Simulation summary

1. Cu (copper) (space group Fm-3m), pair of substitutional vanadium (replacing copper) and interstitial carbon atoms, 108-site supercell, pair separation 4.06 Å, 1 common host neighbor, C coordinated by 6 Cu: r²SCAN magnetic moment of V 2.04 μB, magnetic moment of C 0.00 μB